Simulation summary

Crystal, Space group, System, Theory, Result
Th3P4-type trihafnium tetranitride, -, "Sb substituting for Hf, sublattice concentration 1/12", vdW-DF-cx, calculated ε(lowest unoccupied) − ε(highest occupied) 0.000 eV
NiMg5, P4/mmm, "(110) slab, 4.4-Å-thick slab", PBEsol, surface energy 0.89 J/m²